Calculated properties

Task: estimate the rev-vdW-DF2//r2SCAN+rVV10 result for RuO4 adsorbed on a full inhibitor layer of (dimethylamino)dimethyl(octyl)silane (bound by SiMe2(nOct)(NMe2) + H* → SiC10H23* + C2H7N; 2.8 per nm²) on a-SiO2 (4.1 OH/nm²) (1.45 nm² cell) (remark: not checked against measurements; one patch of a glass that a learned potential made; the slab has a lower form).
Answer: adsorption energy for molecular (undissociated) adsorption, negative if favorable -0.48 eV

Task: estimate the r2SCAN+rVV10 result for bis(acetylacetonato)dioxomolybdenum adsorbed on a full inhibitor layer of aniline (bound by aniline → C6H6N* + ½ H2; 2.7 per nm²), less one molecule per cell, on bare W(110) slab (1.48 nm² cell) (remark: not checked against measurements).
Answer: adsorption energy for molecular (undissociated) adsorption, negative if favorable -4.92 eV